[PBE] RbN₂ (I4/mmm), lattice parameters set to CsN₂ values: density of states within about 0.2 eV of the Fermi energy = 0.990 states/eV per atom, average band velocity magnitude at EF = 2.322 10⁵ m/s